orthorhombic MnAu14Ge (Amm2), neutral antisite manganese on the gold sublattice (site 6 of 7), periodic cell with 32 atoms; HSE03; DOS within ~0.4 eV of EF: 0.299 states/eV per atom; spin polarisation near the Fermi level: -0.42 %; cell spin magnetic moment: 13.3 Bohr magnetons; maximum local spin moment: 4.586 Bohr magnetons
hexagonal MgLaCu2 (P6_3/mmc), (10-10) surface plane, 4.0 Å thin film; HSE06 (remark: doubtful); DOS within ~0.2 eV of EF: 0.819 states/eV per atom
orthorhombic Cd4ZnSe2Te3 (Imm2), (010) surface plane, 8.8 Å thin film; HSE06; calculated energy band gap: 2.06 eV
6H-zinc(II) sulfide, cadmium at the zinc position (site 1 of 3), 1/24 substitution; PBEsol+D3(BJ); calculated largest gap near EF: 2.240 eV; calculated energy gap between occupied and unoccupied states: 2.240 eV [lab value: undoped ZnS (6H, P63mc): band gap 3.84 eV]
CoPdSb2 (P-3m1), (10-10) surface, 13.7 Å film; HISS; calculated energy band gap: 0.00 eV
ScZrRuCo (P4mm); mBEEF (remark: doubtful); maximum local spin moment: 1.193 Bohr magnetons
monoclinic MnGeS4 (C2/m), 2D form, 1L nanosheet; HSE06; maximum local spin moment: 3.369 Bohr magnetons
tetragonal ordered Sr0.75Ca0.25F2 (I4/mmm), silver at the calcium position, 1/4 substitution; N12; cell spin magnetic moment: 1.004 Bohr magnetons; maximum local spin moment: 0.511 Bohr magnetons
Ba2NiF6, (0001)-cut slab, slab thickness of about 9 Å, indexed in the ordered cell, Ba atoms nearest the surface replaced with Ca; HSE06; maximum local spin moment: 1.766 Bohr magnetons
tetragonal BaAgO2 (P4/mmm), calcium at the barium position, 12.5% Ca-doped; v2-sregTM; DOS within ~0.4 eV of EF: 0.179 states/eV per atom
In5NP2Sb2 (R3m), (11-20) surface, 6.3 Å film; HSE06 (remark: doubtful: the cells may differ in a second way, such as a distortion that only some of them made, so their differences needn't come from the stated change); calculated lowest direct band-gap energy E_dir: 1.176 eV
Sc2Pt10SbAs (I4/mmm); HSEsol (remark: doubtful: it includes the strain energy of another functional's geometry); mixing energy relative to ScPt5Sb and ScPt5As in the P4/mmm structure: 14.96 meV per atom